HSE06 (partly with r²SCAN force constants) + T-matrix and Boltzmann transport predicts that Li at the C position in 3C-carborundum (F-43m) (q = +1, spin moment 2 μB, Li relaxed off-site into an interstitial-vacancy-like configuration, defect density 1e20 cm⁻³, without phonon-carrier scattering) (remark: the same calculation in r2SCAN missed its lab check on dopants that give free carriers; the defect's scattering is probably a little low; leaves out scattering by the defect's spin or reorientation; may not be converged in the phonon mesh; from a small supercell, whose images affect the defect strongly; rough, as a distortion around the defect is nearly unstable) has a lattice thermal conductivity suppression (1 − κ_L/κ_L,0) at room temperature of 83 % and an increase in inverse thermal conductivity at room temperature of 9.3 m K/kW.
HSE06 (partly with r²SCAN force constants) + T-matrix and Boltzmann transport gives the P interstitial in zincblende gallium monoarsenide (F-43m) ([defect] = 1×10²⁰ cm⁻³, q = -1, ignoring scattering from mobile carriers) (remark: the same calculation in r2SCAN missed its lab check on dopants that give free carriers; the defect's scattering is probably a little low; from a small supercell, whose images affect the defect strongly) a lattice thermal conductivity suppression (1 − κ_L/κ_L,0) at room temperature of 56 % and an increase in inverse thermal conductivity at room temperature of 28 m K/kW.
HSE06 (partly with r²SCAN force constants) + T-matrix and Boltzmann transport predicts that interstitial P in wurtzite GaN (P63mc) (neutral, 1 unpaired electron, 1e20 defects/cm³, averaged over directions) (remark: the same calculation in r2SCAN missed its lab check; leaves out scattering by the defect's spin or reorientation; from a small supercell, whose images affect the defect strongly) has a lattice thermal conductivity suppression (1 − κ_L/κ_L,0) at room temperature of 57 % and an increase in inverse thermal conductivity at room temperature of 5.6 m K/kW.
r²SCAN + T-matrix and Boltzmann transport gives interstitial N in wurtzite ZnO (P63mc) (charge +1, 2 unpaired electrons, no free-carrier scattering, 1e20 defects/cm³, averaged over directions) (remark: this method missed its lab check on dopants that give free carriers; the defect's scattering is probably a little low; leaves out scattering by the defect's spin or reorientation; rough, as an atom is too loosely held to be harmonic) a lattice thermal conductivity suppression (1 − κ_L/κ_L,0) at room temperature of 26 % and an increase in inverse thermal conductivity at room temperature of 7.2 m K/kW.
PBEsol (partly with r²SCAN force constants) + T-matrix and Boltzmann transport gives a substitutional W impurity in diamond (carbon) (1×10²⁰ cm⁻³ defects in the +2 charge state, W displaced from the lattice site on relaxation, without phonon–carrier scattering) (remark: the same calculation in r2SCAN missed its lab check on dopants that give free carriers; from a small supercell, whose images affect the defect strongly) a lattice thermal conductivity suppression (1 − κ_L/κ_L,0) at room temperature of 86 % and an increase in inverse thermal conductivity at room temperature of 2.6 m K/kW.
HSE06 (partly with r²SCAN force constants) + T-matrix and Boltzmann transport predicts that the Fe interstitial in sphalerite zinc monoselenide (1 × 10^20 defects per cm^3, each with charge +1 and 3 unpaired electrons, no phonon scattering by free carriers) (remark: the same calculation in r2SCAN missed its lab check on dopants that give free carriers; the defect's scattering is probably a little low; leaves out scattering by the defect's spin or reorientation) has a lattice thermal conductivity suppression (1 − κ_L/κ_L,0) at room temperature of 22 % and an increase in inverse thermal conductivity at room temperature of 16 m K/kW.
r²SCAN + T-matrix and Boltzmann transport predicts that Cu at the B position in boron nitride (F-43m) (net charge -1, 1 unpaired e⁻, 1E20 defects/cc, free-carrier scattering omitted) (remark: this method missed its lab check on dopants that give free carriers; the defect's scattering is probably a little low; leaves out scattering by the defect's spin or reorientation; rough, as its electronic state depends on the k-points; the force constants are rough) has a lattice thermal conductivity suppression (1 − κ_L/κ_L,0) at room temperature of 67 % and an increase in inverse thermal conductivity at room temperature of 2.5 m K/kW.
r²SCAN + T-matrix and Boltzmann transport gives Zr on Al's site in wurtzite AlN (P63mc) (charge -1, 2 unpaired electrons, no free-carrier scattering, 1e20 defects/cm³, averaged over directions) (remark: this method missed its lab check on dopants that give free carriers; the defect's scattering is probably a little low; leaves out scattering by the defect's spin or reorientation) a lattice thermal conductivity suppression (1 − κ_L/κ_L,0) at room temperature of 67 % and an increase in inverse thermal conductivity at room temperature of 5.8 m K/kW.
PBEsol (partly with r²SCAN force constants) + T-matrix and Boltzmann transport gives the B interstitial in c-elemental silicon ([defect] = 1×10²⁰ cm⁻³, q = -1, ignoring scattering from mobile carriers) (remark: the same calculation in r2SCAN missed its lab check on dopants that give free carriers; rough, as its electronic state depends on the k-points; sensitive to a small gap between the defect's levels) a lattice thermal conductivity suppression (1 − κ_L/κ_L,0) at room temperature of 56 % and an increase in inverse thermal conductivity at room temperature of 9.7 m K/kW.
r²SCAN + T-matrix and Boltzmann transport predicts that a substitutional Co impurity in diamond-cubic germanium (Fd-3m) (1 × 10²⁰ cm⁻³ neutral defects, each with 1 unpaired spin) (remark: this method missed its lab check; leaves out scattering by the defect's spin or reorientation) has a lattice thermal conductivity suppression (1 − κ_L/κ_L,0) at room temperature of 44 % and an increase in inverse thermal conductivity at room temperature of 13 m K/kW.
PBEsol (partly with r²SCAN force constants) + T-matrix and Boltzmann transport predicts that Gd at the Ga position in monoclinic gallia (1 × 10²⁰ charge-neutral defects per cm³ on octahedral gallium sites, mean over crystal directions) (remark: the same calculation in r2SCAN missed its lab check; probably a little high, from the phonon mesh) has a lattice thermal conductivity suppression (1 − κ_L/κ_L,0) at room temperature of 28 % and an increase in inverse thermal conductivity at room temperature of 23 m K/kW.
r²SCAN + T-matrix and Boltzmann transport predicts that S at the Ge position in zincblende Ge0.5Si0.5 (ordered model, charge q = 0, n_def = 1×10²⁰ cm⁻³) (remark: this method missed its lab check; rough, as its electronic state depends on the k-points; the real, disordered material conducts heat much less well; rough, as a distortion around the defect is nearly unstable; sensitive to a small gap between the defect's levels) has a lattice thermal conductivity suppression (1 − κ_L/κ_L,0) at room temperature of 82 % and an increase in inverse thermal conductivity at room temperature of 35 m K/kW.